Simulation summary

Crystal; Case; Theory; Remark; d33,f along the film normal [pm/V]
wurtzite AlN containing 33.3 at.% lutetium relative to total cations; film orientation (0001), -2% biaxial strain, single quasi-random Al32Lu16N48 supercell, mono-domain; DFT-LDA; the same calculation in r2SCAN+rVV10 missed its lab check; 6.56